Calculated properties

1. Si(100)-(2×1), with one Cl on each dimer atom, etch step (*Si)SiCl3 + *Si-Cl → *Si-*Si + SiCl4(g), where the two that stay were already bonded before the step (SiCl4 leaving, with a neighbour's Cl; once the site has reacted with 2 HCl), 1.18 nm² cell: transition-state theory on rev-vdW-DF2//r2SCAN+rVV10 (remark: r2SCAN+rVV10 missed its lab check on barriers; includes the strain of a crowded layer) log10 k for crossing the barrier at 25 °C (k in s⁻¹) -8.4, log10 k for crossing the barrier at 250 °C (k in s⁻¹) 1.0, log10 k for crossing the barrier at 600 °C (k in s⁻¹) 6.1